MS-PBEl gives V2Sn2SSe7 (Cm) (remark: doubtful: it includes the strain energy of another functional's geometry) a ΔHf of -0.44 eV atom⁻¹.
OFR2 gives LuVO3 perovskite (remark: doubtful: it includes the strain energy of another functional's geometry) a ΔHf of -3.07 eV atom⁻¹.
PET-OMAD-S (machine-learned potential) gives Ta5Ti6NbAl12 (I4/mmm, tetragonal) a ΔHf of -0.32 eV atom⁻¹.
SevenNet-0 (machine-learned potential) gives Zr3Te (P4/mmm) a ΔHf of -0.47 eV atom⁻¹.